α-cristobalite SiO2(101) with 4.9 single silanols per nm², band of the Hf-C stretch of CH bonded to two C and Hf (mixed with the skeletal bend at CH bonded to two C and Hf; 2 modes per cell) at the reacting site after the step O-H* + HfCp2Me2 → O-Hf(C5H5)2Me* + CH4, 1.6 nm² cell / PBEsol (remark: not checked against measurements; the product may have lower forms; less sure, as it couples to atoms that were held) / IR intensity per cell with the field normal to the surface 2.5 km/mol
amorphous In-Zn oxide (In:Zn = 1:2), O atom (neighbours In at 2.08 Å (which has 5 O), In at 2.15 Å (6 O), In at 2.16 Å (6 O); 2.51 Å from the defect) at interstitial H (charge -1; as H on metal; nearest metals In at 1.9 Å, Zn at 2.0 Å, In at 2.2 Å, In at 3.2 Å and In at 3.2 Å) / r²SCAN ΔSCF (remark: not checked against measurements; a learned potential made the glass; usually not the lowest form at this charge; without the cell's charged background, about 0.2 eV higher per unit of positive charge) / XPS chemical shift ΔEb of the O 1s level relative to its mean in the defect-free film -1.07 eV
second intermediate in the aqueous cleavage of the B-N bond of B(OH)2-NHBH2 (a cluster model of boron nitride) by water, 3 further explicit waters, in pure water, associative path; at this point: adduct / ωB97M-V/SMD//B3LYP-D4 / Wiberg bond index of the B–N bond to the leaving group 0.46 / IAO charge on the central B atom 0.90 e / leaving-nitrogen IAO charge -0.76 e
methylated silica glass (SiCOH) with three Si atoms per methyl group (simulation cell Si30C10O55H30), reaction Si-CH3 + H2S → Si-SH + CH4 of one molecule with one Si-CH3 bond, single site chosen for a low-energy transition state: bond length 1.84 Å, Si under attack with 3 O and 1 C neighbors, departing C with 3 H and 1 Si neighbors and angles to the bond of 109°, 111° and 112° / rev-vdW-DF2 on r²SCAN+rVV10 geometries (remark: not checked against measurements; the glass is a bond-switching model) / ΔE(free molecule + empty glass → pre-reaction complex) -0.46 eV